Simulation summary

LaY2TaO7 (Cmcm) by MACE-MPA-0 (machine-learned potential) (remark: doubtful: the cell and its end members may not have kept one structure) -> enthalpy of mixing ΔH_mix from the Cmcm end members La₃TaO₇ and Y₃TaO₇ -26.59 meV atom⁻¹